Crystal  Symmetry  Method  Result
Ru3Ga2Al  Cmmm  DFT-r2SCAN  bulk resistivity times mean free path along the axis where the product is largest 7.15 ×10⁻¹⁶ Ω m²
Ag3WBr2Cl6  C2/m  r²SCAN+U+rVV10  m(W) 1.14 μB; m(Br) -0.10 μB